crystal; symmetry; method; result
Mg8In8OSe16S3; P-3m1; HSE06+D3; magnetic moment 0.00 μB/atom
CuMnGaS3; Cm; r2SCAN+rVV10; volume 19.3 Å³/atom